PW6B95-D3(BJ)//ωB97X-D3(BJ) predicts that the gas-phase ligand exchange Ni(CH2CHCH2)Cp + SiH2Cl2 → NiHCp + SiHCl2CH2CHCH2 (remark: not checked against measurements; the saddle lies below the separated products; part of the path wasn't followed, so the barrier may be higher) has an activation enthalpy at 298 K relative to the separated reactants on the singlet surface of 78.8 kJ/mol.
PBE0-D3(BJ)//ωB97X-D3(BJ) gives the gas-phase ligand-exchange reaction TiI4 + SiCl4 → TiClI3 + SiCl3I (remark: not checked against measurements) an activation enthalpy at 298 K relative to the separated reactants on the singlet surface of 108.4 kJ/mol.
r²SCAN-D4//ωB97X-D3(BJ) predicts that the gas-phase reaction Hf(CH3)2Cp2 + cyclo[NHSiH2NHSiH2] → Hf(NHSiH2NHSiH2CH3)(CH3)Cp2 (second reactant: a molecular model of a silazane ring of two Si; surface modeled: silicon nitride) (remark: not checked against measurements; a structure keeps a stray imaginary mode) has an activation enthalpy at 298 K relative to the separated reactants on the singlet surface of 52.8 kJ/mol.
PBE0-D3(BJ) gives the gas-phase reaction Sc(OiPr)3 → ScH(OiPr)2 + Me2CO (remark: not checked against measurements; the saddle lies below the separated products; a lower saddle may have been missed) an enthalpy of activation, ΔH‡, at T = 298 K for one step of 125.0 kJ/mol and a single-step entropy of the transition state relative to the reactants at 298 K and 1 bar of -22 J/(mol K).
ωB97M-V//PBE0-D3(BJ) gives the gas-phase reaction ZnMe(nPr) → ZnHMe + propene (remark: not checked against measurements) an enthalpy of activation, ΔH‡, at T = 298 K for one step of 183.5 kJ/mol, a single-step barrier height in Gibbs free energy at 298 K and 1 bar of 185 kJ/mol, a single-step barrier height in Gibbs free energy at 500 K and 1 bar of 186 kJ/mol and a single-step barrier height in Gibbs free energy at 700 K and 1 bar of 186 kJ/mol.
CCSD(T)//PBE0-D3(BJ) predicts that the gas-phase reaction Si(nPr)Cl3 + NH3 → SiCl3(NH2) + C3H8 (remark: not checked against measurements; the barrier from the reactants' complex may be much higher) has an apparent enthalpy barrier of the single step at 298 K, relative to infinitely separated reactants of 214.3 kJ/mol.
ωB97M(2)//PBE0-D3(BJ) gives the gas-phase reaction SiH3(OiPr) → SiH4 + Me2CO (remark: not checked against measurements) an enthalpy of activation, ΔH‡, at T = 298 K for one step of 283.1 kJ/mol.
ωB97M-V//ωB97X-D3(BJ) predicts that SiHCl3 + SiH4 → SiH3SiHCl2 + HCl (silylation, gas phase) (remark: not checked against measurements) has an activation enthalpy at 298 K relative to the separated reactants on the singlet surface of 255.6 kJ/mol.